Calculated properties

crystal	symmetry	method	result
SrCu6Ge2	P4/mmm	r2SCAN meta-GGA	partial DOS of Sr 4d states at E<sub>F</sub> per eV and Sr atom 0.31; partial DOS of Cu 3d states at E<sub>F</sub> per eV and Cu atom 0.11; partial DOS of Ge 4s states at E<sub>F</sub> per eV and Ge atom 0.046; partial DOS of Ge 4p states at E<sub>F</sub> per eV and Ge atom 0.39
MgPdRuSn	#216	r2SCAN meta-GGA	partial DOS of Ru 4d states at E<sub>F</sub> per eV and Ru atom 0.83; partial DOS of Pd 4d states at E<sub>F</sub> per eV and Pd atom 0.26; partial DOS of Sn 5s states at E<sub>F</sub> per eV and Sn atom 0.024; partial DOS of Sn 5p states at E<sub>F</sub> per eV and Sn atom 0.29
AsSn<sub>3</sub>V<sub>12</sub>	#47	r2SCAN meta-GGA	partial DOS of V 3d states at E<sub>F</sub> per eV and V atom 1.09; partial DOS of Sn 5s states at E<sub>F</sub> per eV and Sn atom 0.008; partial DOS of Sn 5p states at E<sub>F</sub> per eV and Sn atom 0.11; partial DOS of As 4s states at E<sub>F</sub> per eV and As atom 0.009; partial DOS of As 4p states at E<sub>F</sub> per eV and As atom 0.069
Al<sub>6</sub>CuLa<sub>2</sub>Si<sub>4</sub>	#166	r2SCAN meta-GGA	partial DOS of La 5d states at E<sub>F</sub> per eV and La atom 0.60; partial DOS of La 4f states at E<sub>F</sub> per eV and La atom 0.069; partial DOS of Cu 3d states at E<sub>F</sub> per eV and Cu atom 0.024; partial DOS of Al 3p states at E<sub>F</sub> per eV and Al atom 0.11; partial DOS of Si 3p states at E<sub>F</sub> per eV and Si atom 0.13
SrMgCu2Zn2	P-3m1	r2SCAN meta-GGA	partial DOS of Sr 4d states at E<sub>F</sub> per eV and Sr atom 0.61; partial DOS of Cu 3d states at E<sub>F</sub> per eV and Cu atom 0.064; partial DOS of Zn 3d states at E<sub>F</sub> per eV and Zn atom 0.006
Ag<sub>4</sub>Au<sub>4</sub>Ba<sub>3</sub>	#71	r2SCAN meta-GGA	partial DOS of Ba 5d states at E<sub>F</sub> per eV and Ba atom 0.45; partial DOS of Ag 4d states at E<sub>F</sub> per eV and Ag atom 0.030; partial DOS of Au 5d states at E<sub>F</sub> per eV and Au atom 0.041
InMg<sub>2</sub>Sc<sub>3</sub>	#164	r2SCAN meta-GGA	partial DOS of Sc 3d states at E<sub>F</sub> per eV and Sc atom 1.24; partial DOS of In 5s states at E<sub>F</sub> per eV and In atom 0.008; partial DOS of In 5p states at E<sub>F</sub> per eV and In atom 0.20
Al<sub>20</sub>CaCr<sub>2</sub>	#227	r2SCAN meta-GGA	partial DOS of Ca 3d states at E<sub>F</sub> per eV and Ca atom 0.24; partial DOS of Cr 3d states at E<sub>F</sub> per eV and Cr atom 0.88; partial DOS of Al 3p states at E<sub>F</sub> per eV and Al atom 0.18